Computed values

At the DFT-r2SCAN level, an O atom (bonded to 2 In and 2 Zn; 3.86 Å from the defect) at an O vacancy (charge +2; the missing O was bonded to 1 In, 1 Ga and 2 Zn; nearest metals In at 2.2 Å, Ga at 2.4 Å, Zn at 2.4 Å, Zn at 2.5 Å and In at 3.6 Å) in non-crystalline InGaZnO₄ formed by cooling at 270 kelvin per picosecond (remark: not checked against measurements; a learned potential made the glass; without the cell's charged background, about 0.2 eV higher per unit of positive charge; with the core hole its sign may differ) shows an initial-state O 1s core-level binding energy shift relative to the O average in the defect-free film of 0.01 eV and an initial-state chemical shift of the O 1s XPS binding energy from the same atom's defect-free value of -0.14 eV.